At the r2SCAN level, Be2SeI2 [I-4m2] shows a calculated electronic band gap of 3.01 eV.